First-principles data

an O vacancy near the interface of Al2SiO5 on GaN(0001), 0.8 Å into the amorphous Al2SiO5 from interface 1, the Ga face, (0001), of GaN against Al2SiO5, total charge +1, reaction: H in the O vacancy → the vacancy + H on a nearby anion / r2SCAN + harmonic transition-state theory (remark: one path at one site in one model; the products have a lower arrangement; only H's modes are counted; no tunnelling; not checked against measurements) / kr,H/kr,D at 125 °C: 3.2 / kr,H/kr,D at 400 °C: 2.0
V_O defect in the interface region of a-HfO2 on a-InGaZn4O7, 2.7 Å into the amorphous InGaZn4O7 from interface 1, total charge 0, reaction: the O vacancy + H2 → 2 H on its cations / r2SCAN + harmonic transition-state theory (remark: one path at one site in one model; may include a change elsewhere in the stack; a lower spin state wasn't relaxed; only H's modes are counted; no tunnelling; not checked against measurements) / kr,H/kr,D at 125 °C: 4.0 / kr,H/kr,D at 400 °C: 2.2
O vacancy near the interface of La-doped HfO2/SiO2 on Si(001), 1.8 Å into the amorphous HfO2 from interface 2, the first interface of SiO2 with HfO2, total charge +1, reaction: H in the O vacancy → the vacancy + H on a nearby anion / r2SCAN + harmonic transition-state theory (remark: one path at one site in one model; the products have a lower arrangement; only H's modes are counted; no tunnelling; not checked against measurements) / kr,H/kr,D at 125 °C: 2.3 / kr,H/kr,D at 400 °C: 1.8
O vacancy near the interface between amorphous Al2O3 and bixbyite In2O3(001), Al2O3 on top, 2.4 Å into the bixbyite In2O3 from interface 1, total charge +2, reaction: H in the O vacancy + H on a nearby anion → the vacancy + H2 / r2SCAN + harmonic transition-state theory (remark: one path at one site in one model; only H's modes are counted; no tunnelling; not checked against measurements) / kr,H/kr,D at 125 °C: 2.6 / kr,H/kr,D at 400 °C: 2.1
V_S near the interface of amorphous HfO2 deposited on monolayer MoS2, 1.5 Å into the monolayer MoS2 from interface 1, total charge +1, reaction: H in the S vacancy → the vacancy + H on a nearby anion / r2SCAN+rVV10 + harmonic transition-state theory (remark: one path at one site in one model; the products have a lower arrangement; only H's modes are counted; no tunnelling; not checked against measurements) / kr,H/kr,D at 125 °C: 3.3 / kr,H/kr,D at 400 °C: 2.2
V_O defect in the interface region of a-Al2O3 on a-InGaZnO4, 6.4 Å into the amorphous InGaZnO4 from interface 1, total charge 0, reaction: the O vacancy + H2 → 2 H on its cations / r2SCAN + harmonic transition-state theory (remark: one path at one site in one model; an end point may not be fully relaxed; more than one step, with one saddle converged; the path dips below its end; only H's modes are counted, with one too many at the saddle; no tunnelling; not checked against measurements) / kr,H/kr,D at 125 °C: 1.5 / kr,H/kr,D at 400 °C: 1.2
Si2=N• dangling bond near the Si3N4/Si(001) interface, 3.1 Å into the amorphous Si3N4 from interface 1, total charge 0, reaction: N• + H2 → N-H + H / r2SCAN + harmonic transition-state theory (remark: one path at one site in one model; the products have a lower arrangement; only H's modes are counted; no tunnelling; not checked against measurements) / kr,H/kr,D at 125 °C: 2.9 / kr,H/kr,D at 400 °C: 2.1
N vacancy near the interface of Si3N4 deposited on the polar faces of Al0.25Ga0.75N, 1.4 Å into the Al0.25Ga0.75N from interface 1, the metal face, (0001), of Al0.25Ga0.75N against Si3N4, total charge +2, reaction: H in the N vacancy → the vacancy + H on a nearby anion / r2SCAN + harmonic transition-state theory (remark: one path at one site in one model; the products have a lower arrangement; only H's modes are counted; no tunnelling; not checked against measurements) / kr,H/kr,D at 125 °C: 4.1 / kr,H/kr,D at 400 °C: 2.5
interfacial Si dangling bond with two Si and one O neighbours at SiO2 on Si0.75Ge0.25(001) coherently strained to Si, 0.7 Å into the Si0.75Ge0.25 from interface 2, total charge -1, reaction: Si-H + H in a bond of the channel → bare Si + H2 / r2SCAN + harmonic transition-state theory (remark: one path at one site in one model; the bonds that change differ from those named; the products have a lower arrangement; only H's modes are counted; no tunnelling; the same calculation in HSE06 missed its lab check) / kr,H/kr,D at 125 °C: 3.3 / kr,H/kr,D at 400 °C: 2.4
V_O defect in the interface region of a-HfO2 on a-In3GaZn2O8, 6.3 Å into the amorphous In3GaZn2O8 from interface 2, total charge +1, reaction: H in the O vacancy → the vacancy + H on a nearby anion / r2SCAN + harmonic transition-state theory (remark: one path at one site in one model; the products have a lower arrangement; only H's modes are counted; no tunnelling; not checked against measurements) / kr,H/kr,D at 125 °C: 4.8 / kr,H/kr,D at 400 °C: 2.6
V_O defect in the interface region of a-Al2O3 on a-InGa3Zn2O8, 5.1 Å into the amorphous Al2O3 from interface 2, total charge +1, reaction: H in the O vacancy → the vacancy + H on a nearby anion / r2SCAN + harmonic transition-state theory (remark: one path at one site in one model; the products have a lower arrangement; only H's modes are counted; no tunnelling; not checked against measurements) / kr,H/kr,D at 125 °C: 3.4 / kr,H/kr,D at 400 °C: 2.2
a Ge dangling bond (backed by two O and one Ge) near the interface of GeO2 on Ge(001) (model 2), 1.1 Å into the amorphous GeO2 from interface 1, total charge 0, reaction: Ge• + HF → Ge-F + H / r2SCAN + harmonic transition-state theory (remark: one path at one site in one model; a route with other bond changes is lower; an end point may not be fully relaxed; more than one step, with one saddle converged; only H's modes are counted; no tunnelling; not checked against measurements) / kr,H/kr,D at 125 °C: 1.4 / kr,H/kr,D at 400 °C: 1.4
a Si dangling bond (backed by two C and one N) near the interface of nitrided SiO2 on 4H-SiC(11-20), 0.6 Å into the 4H-SiC from interface 1, total charge 0, reaction: Si• + HF → Si-F + H / r2SCAN + harmonic transition-state theory (remark: one path at one site in one model; the products have a lower arrangement; only H's modes are counted; no tunnelling; not checked against measurements) / kr,H/kr,D at 125 °C: 1.2 / kr,H/kr,D at 400 °C: 1.3
V_O defect in the interface region of a-Al2O3 on a-InGaZn4O7, 2.2 Å into the amorphous InGaZn4O7 from interface 1, total charge +2, reaction: H in the O vacancy + H on a nearby anion → the vacancy + H2 / r2SCAN + harmonic transition-state theory (remark: one path at one site in one model; only H's modes are counted; no tunnelling; not checked against measurements) / kr,H/kr,D at 125 °C: 1.8 / kr,H/kr,D at 400 °C: 1.8
regular network Hf-O bond near the interface of a-In2O3 with an a-HfO2 overlayer, 2.0 Å into the amorphous HfO2 from interface 1, total charge 0, reaction: Hf-O + H2 → Hf-H + H-O / r2SCAN + harmonic transition-state theory (remark: one path at one site in one model; an end point may not be fully relaxed; the path dips below its end; the products have a lower arrangement; only H's modes are counted, with one too many at the saddle; no tunnelling; not checked against measurements) / kr,H/kr,D at 125 °C: 1.8 / kr,H/kr,D at 400 °C: 1.3
regular Al-O bond near the interface of Al2O3 on Ga-terminated GaAs(001), 1.2 Å into the amorphous Al2O3 from interface 1, the upper cation-terminated (001) face of GaAs against Al2O3, total charge 0, reaction: Al-O + HF → Al-F + H-O / r2SCAN + harmonic transition-state theory (remark: one path at one site in one model; the bonds that change differ from those named; may include a change elsewhere in the stack; only H's modes are counted; no tunnelling; not checked against measurements) / kr,H/kr,D at 125 °C: 1.7 / kr,H/kr,D at 400 °C: 1.5
an As dangling bond (backed by one As, one Ga and one In) near the interface of Al2O3 on As-terminated In0.5Ga0.5As(001), 1.3 Å into the In0.5Ga0.5As from interface 1, the upper As-terminated (001) face of In0.5Ga0.5As against Al2O3, total charge +1, reaction: As-H + H in a bond of the channel → bare As + H2 / r2SCAN + harmonic transition-state theory (remark: one path at one site in one model; the bonds that change differ from those named; a lower spin state wasn't relaxed; only H's modes are counted; no tunnelling; not checked against measurements) / kr,H/kr,D at 125 °C: 3.9 / kr,H/kr,D at 400 °C: 2.7
Ge-centred dangling bond with Si₂Ge back-bonds near the SiO2/Si0.25Ge0.75(001) interface with Si0.25Ge0.75 at its own relaxed lattice constant, 1.4 Å into the Si0.25Ge0.75 from interface 1, total charge +1, reaction: Ge-H + H on an anion → bare Ge + H2 / r2SCAN + harmonic transition-state theory (remark: one path at one site in one model; only H's modes are counted; no tunnelling; the same calculation in HSE06 missed its lab check) / kr,H/kr,D at 125 °C: 2.5 / kr,H/kr,D at 400 °C: 2.2
dangling bond on an N atom bonded to two Al and one Ga, near SiO2/polar-Al0.25Ga0.75N interfaces, 0.8 Å into the Al0.25Ga0.75N from interface 2, the N face, (000-1), of Al0.25Ga0.75N against SiO2, total charge 0, reaction: N• + H2 → N-H + H / r2SCAN + harmonic transition-state theory (remark: one path at one site in one model; only H's modes are counted; no tunnelling; not checked against measurements) / kr,H/kr,D at 125 °C: 1.6 / kr,H/kr,D at 400 °C: 1.5
a regular O atom near the interface of amorphous Al2O3 on ZnO(11-20), 1.3 Å into the amorphous Al2O3 from interface 2, total charge +1, reaction: O-H → H on another O, sought towards the channel's middle / r2SCAN + harmonic transition-state theory (remark: one path at one site in one model; only H's modes are counted; no tunnelling; not checked against measurements) / kr,H/kr,D at 125 °C: 3.9 / kr,H/kr,D at 400 °C: 2.5
V_O near the interface of amorphous HfO2 deposited on monolayer WS2, 2.1 Å into the amorphous HfO2 from interface 1, total charge +1, reaction: H in the O vacancy → the vacancy + H on a nearby anion / r2SCAN+rVV10 + harmonic transition-state theory (remark: one path at one site in one model; the products have a lower arrangement; only H's modes are counted; no tunnelling; not checked against measurements) / kr,H/kr,D at 125 °C: 4.4 / kr,H/kr,D at 400 °C: 2.6